{"formula": "ordered Sr₀.₅Ba₀.₅F₂", "sg": "P4/mmm, No. 123", "xc": "PET-MAD-S 1.6 (machine-learned potential)", "remark": "without LO-TO splitting", "maximum zone-center phonon frequency (no LO-TO splitting) [cm-1]": 339}